Calculated properties

RPA@PBEsol//r2SCAN+rVV10 gives the reaction HCl(g) → HCl(surface, split or whole) on rearranged form of hydroxylated tetragonal SrTiO3(001), SrO-ended, with OH that bridge two Sr and lattice OH, after adsorbing 5.0 HCl per nm² (1.21 nm² cell) (remark: not checked against measurements; a rebuilt layer, which a real surface needn't reach) a mean reaction energy (from zero up to this coverage) of -1.60 eV.

CCSD(T)//ωB97X-D3(BJ) gives the gas-phase conversion of Ta(NH2)2F3 to Ta(NH2)3F2 via protonolysis by NH3 with release of HF (remark: the same calculation in ωB97M-V missed its lab check on activation energies; the saddle lies below the separated products; its basis overbinds saddles with such heavy atoms, so the barrier is probably too low) an activation enthalpy at 298 K (from separated reactants, singlet path) of 57.0 kJ/mol.

r2SCAN ΔSCF on r2SCAN+rVV10 geometries predicts that a C atom (in C2H6Al; bonded to 3 H and Al; C-Al 1.98 Å) of the adsorbed product of the step O-H* + AlMe3 → O-AlMe2* + CH4 on hydroxylated monoclinic HfO2(-111), with 2.3 terminal OH, 2.3 bridging OH and 2.3 H2O per nm² (coverage 0.76 per nm²) (remark: its lab check passed, but had no case like this; the product may have lower forms) has a core-level C 1s binding energy (from the vacuum level of the adsorbate-free surface, calibrated to one measured line) of 288.19 eV.

PBEsol ΔSCF on r2SCAN+rVV10 geometries gives an N atom (in a molecule with no bond to the surface; bonded to H, N and C; donating an H bond to O) of intact adsorbed benzotriazole on (101)-oriented α-cristobalite SiO2 with surface concentrations of 2.4 × 10¹⁴ OSi(CH3)3/cm² and 2.4 × 10¹⁴ OH/cm² (areal coverage of 0.61 per square nanometer) (remark: its lab check passed, but had no case like this; one of several forms of this termination) a core-level N 1s binding energy (from the vacuum level of the adsorbate-free surface, calibrated to one measured line) of 406.01 eV.

r2SCAN meta-GGA predicts that a Zn atom (bonded to 4 O; 2.53 Å from the defect) at an O vacancy (charge +2; the missing O was bonded to 2 In and 2 Zn; nearest metals In at 2.4 Å, In at 2.4 Å, Zn at 2.5 Å, Zn at 2.5 Å and Zn at 2.8 Å) in amorphous ternary oxide containing indium and zinc in a mole ratio of 1 to 2 (remark: such values missed their lab check; a learned potential made the glass; includes a lasting rearrangement of the glass) has a quadrupole coupling C_Q of ⁶⁷Zn of -13.5 MHz and a field-gradient asymmetry η of 0.54.

r2SCAN+rVV10 predicts that a C atom (in C14H18Ru; bonded to 2 C and Ru, and to Ru of the surface) of reacted Ru(EtCp)2 (rearranged) on bare Ru(0001) (coverage 0.99 per nm²) (remark: other products may be lower) has a bond length C-C of 1.47 Å, a bond length C-Ru of 2.04 Å, a bond length C-Ru (to the surface) of 2.15 Å and a height above the adsorbate-free surface's top heavy atom of 2.0 Å.

r2SCAN meta-GGA predicts that diffusion of the pair of substitutional Zn and a vacancy on Al sites along the Σ5 (310)[001] symmetric tilt grain boundary in CsCl-type IrAl (remark: not checked against measurements) has a migration barrier (along [001]) of 1.09 eV, a migration barrier (along [1-30]) of 4.17 eV, a migration barrier in the easiest direction minus the bulk's of -1.49 eV and a migration barrier in the easiest direction minus the bulk's, plus the segregation energy of -1.05 eV.

RPBE//rev-vdW-DF2 gives the reaction Al(CH3CH(CH2)CH3)2(CH3O)* → Al(CH3CH(CH2)CH3)2* + CH3O* on Al-terminated D023-ZrAl3(110) (remark: this method puts whole depositions too far uphill) a reaction energy (each species adsorbed separately) of -0.02 eV.

PBEsol ΔSCF on r2SCAN+rVV10 geometries gives a surface Ti atom (bonded to 5 N, and to Si of the adsorbate; level with the adsorbate-free surface's top heavy atom) beside the adsorbed product of the step SiH4 → SiH3* + H* on bare (100) face of TiN (areal coverage of 0.86 per square nanometer) (remark: its lab check passed, but had no case like this; the program warned about the relaxation's electronic state; the product may have lower forms) a core-level Ti 2p3/2 binding-energy shift (relative to the substrate's own line) of 0.05 eV.

DFT-LDA predicts that antipolar o-ZrO2 (Pbca) with 6.25% Tm cation substitution compensated by 1.56% vacancies on the O sublattice (no applied stress, one SQS realization with cell contents Zr30Tm2O63) (remark: not checked against measurements) has a shortest edge of the pseudocubic cell of 5.000 Å, a middle edge of the pseudocubic cell of 5.056 Å and a longest edge of the pseudocubic cell of 5.218 Å.

optB88-vdW//rev-vdW-DF2 predicts that the reaction SiI2OCH(CH3)2* → CH3CH(CH3)O* + SiI2* on Si/Ti-terminated C54-TiSi2(131) (axes a < b < c) (remark: the same calculation in rev-vdW-DF2 missed its lab check; further bonds break past the saddle) has an activation barrier from the adsorbed reactant of 0.50 eV.

ωB97M-V/SMD//B3LYP-D4 with 12 explicit outer waters and a learned potential's vibrations predicts that the aqueous conversion of [Sc(H3SiO4)2(H2O)4]⁺ (octahedral, singlet, ligand bound by 2 O, protonated at O ×6) to [Sc(H3SiO4)2(H2O)5]⁺ (pentagonal bipyramidal, singlet, ligand bound by 2 O, protonated at O ×6) (balanced by liquid water; ligand, in any protonation state: silicate) (remark: not checked against measurements; unsure by about 10 kJ/mol) has a standard Gibbs energy change at 25 °C of 26.0 kJ/mol.

r2SCAN molecular dynamics predicts that the recoil ejection of H from the surface of H-modified Mo(110) (7.2 H nm⁻² added to the bare surface) (0.84 nm² slab at 0 K, outermost H launched along the outward normal, 3 bonds to substrate Mo) (remark: not checked against measurements) has an outward kinetic energy left to the H once it has escaped (estimated after a recoil of 3.318 eV) of 0.08 eV and an outward kinetic energy left to the H once it has escaped (estimated after a recoil of 4.79 eV) of 1.57 eV.

optB86b-vdW on r2SCAN geometries predicts that Au migration by the vacancy mechanism in VN (P-6m2) (on N's site, paired with a vacancy of N) (remark: not checked against measurements) has a solute-vacancy binding energy (positive if they attract) of 1.16 eV.

r2SCAN meta-GGA predicts that the (Ca(Ga)–V(O)) defect complex in monoclinic Ga2O3 (mean bond lengths 1.91 Å to the 3 Ga neighbours of the O site and 2.00 Å to the 6 O neighbours of the Ga site, net magnetization 0 μB at charge +1 and 1 μB at charge 0) (remark: one charge is never the lowest (negative U); one vibration describes it poorly; the host also self-traps holes; such values missed their lab check) has an emission width at 0 K (hole capture at charge 0) of 0.46 eV.

r2SCAN+rVV10 gives FE Hf0.5Zr0.5O2(001) (Pca2_1) between Si-terminated CoSi2(001) plates with no voltage across them (8 cation planes thick, ordered alloy, fluorite-type CoSi2 strained to fit the film, abrupt single-domain model, polarization counted from cubic fluorite, with 1/2 H added for each outermost cation at its top interface, polarized toward the top interface, at the interface that the polarization points away from) (remark: not checked against measurements; the electrode is strained by up to 5.1%) a distance from the film's outermost cations to the electrode's first plane of 2.83 Å, a buckling of the electrode's first plane of 0.11 Å, a Bader charge of the nearer half of the electrode of 3.91 e/nm², a mean Bader charge of the film's outermost O of -1.50 e and a greatest height of the film's O beyond its outermost cations of 1.21 Å.

DD-r2SCAN predicts that a Na(Al) center in sapphire (Al2O3) (total magnetic moment 2 μB for q = 0 and 1 μB for q = -1) (remark: such values missed their lab check) has a relaxation energy (charge 0, from the geometry of charge -1) of 1.49 eV, a Huang Rhys factor (charge 0, from the geometry of charge -1) of 21, an effective phonon energy (charge 0, along the 0/-1 configuration coordinate) of 64 meV, a relaxation energy (charge -1, from the geometry of charge 0) of 1.67 eV, a Huang Rhys factor (charge -1, from the geometry of charge 0) of 22 and an effective phonon energy (charge -1, along the 0/-1 configuration coordinate) of 69 meV.

LAK on r2SCAN geometries gives an In atom (bonded to 5 O; to 6 O without the defect; 2.72 Å from the defect) at interstitial H (charge -1; as H on metal; nearest metals In at 1.8 Å, Ga at 1.9 Å, Ga at 2.6 Å, In at 2.7 Å and Ga at 3.2 Å) in amorphous ternary oxide containing indium and gallium in a mole ratio of 1 to 2 (remark: such values missed their lab check, which had only other elements; a learned potential made the glass; usually not the lowest form at this charge) a quadrupole coupling C_Q of ¹¹⁵In of 257 MHz.

TASK on r2SCAN geometries gives Te_P-doped InAlP2 (P-4m2) at 1.56% site fraction, 3.4×10²⁰ Te/cm³ (ordered alloy, neutral dopants in a periodic supercell, undoped r2SCAN lattice parameters, without SOC) (remark: the same calculation in HSE06 missed its lab check) an optical effective mass along c (undoped host with as many electrons in rigid bands) of 0.390 m_e and an optical effective mass perpendicular to c (undoped host with as many electrons in rigid bands) of 0.590 m_e.

RPBE on rescaled rev-vdW-DF2 geometries predicts that C at a subsurface interstitial site of the Al-terminated γ-phase TiAl(110) surface (indices of the four-atom cell, 1.5 C atoms/nm², most stable site 2.15 to 5 Å deep) (remark: the same calculation in rev-vdW-DF2 missed its lab check on pure metals) has an absorption energy (C taken from gaseous CH4 minus 2 H2, negative if exothermic) of 0.94 eV and an energy relative to C on the surface of -0.63 eV.

PW6B95-D3(BJ)//ωB97X-D3(BJ) predicts that the exchange reaction GeH4(g) + SiH2I2(g) → GeH3I(g) + SiH3I(g) (remark: not checked against measurements) has an activation enthalpy at 298 K (from separated reactants, singlet path) of 163.2 kJ/mol.

r2SCAN meta-GGA predicts that one additional C atom incorporated in an amorphous Ta4N matrix (one cell, ground-state site, nearest neighbors Ta at 2.12, 2.14, 2.31, 2.32, 2.32 and 2.52 Å) (remark: a learned potential made the glass) has a vibrational frequency of C in the fixed host (lowest of three modes) of 339 cm⁻¹, a vibrational frequency of C in the fixed host (middle of three modes) of 506 cm⁻¹ and a vibrational frequency of C in the fixed host (highest of three modes) of 703 cm⁻¹.

r2SCAN meta-GGA gives an extra Rh atom in amorphous AlN (charge 0, mean over cells) (remark: a learned potential made the glass) a Bader charge of Rh (at the transition state of migration) of -0.64 e, a net spin moment (at the transition state of migration) of 1 μB, a distance from Rh to its nearest atom (at the transition state of migration) of 2.00 Å and a strain energy of the glass (at the transition state of migration) of 3.54 eV.

LAK on r2SCAN geometries gives an O atom (bonded to 2 In and 2 Ga; 3.49 Å from the defect) at an O vacancy with one H 2.0 Å away (charge -1; as H on metal; the missing O was bonded to 3 In and 1 Ga; the metals nearest to the vacant site are Ga at 1.8 Å, In at 1.8 Å, In at 2.2 Å, In at 2.4 Å and Ga at 3.8 Å) in amorphous mixed oxide of indium, gallium and zinc in the atomic proportions 3:2:1 (remark: such values missed their lab check; a learned potential made the glass; it may ionize in a larger cell; metals trap two of the electrons, and in HSE06 such forms are almost never as stable as charge +1) a quadrupole coupling C_Q of ¹⁷O of 3.08 MHz.